Task: estimate the LAK on r2SCAN geometries result for β-Ga2O3:Se (C2/m) with [Se] = 1.6×10²¹ cm⁻³ (4.17% of the Ga sites) (neutral dopant in a periodic supercell, site coordinated by 4 O, undoped r2SCAN lattice parameters, Cs site symmetry, without SOC) (remark: not checked against measurements; another form is close in energy, and other methods may prefer it).
Answer: mean energy of the majority-spin Se p level in the conduction band (above the valence band edge) 4.97 eV, bottom of the majority-spin Se p level in the conduction band (above the valence band edge) 4.49 eV, top of the majority-spin Se p level in the conduction band (above the valence band edge) 5.56 eV, filling of the majority-spin Se p level in the conduction band 0.0 % and share on Se of the majority-spin Se p level in the conduction band 40 %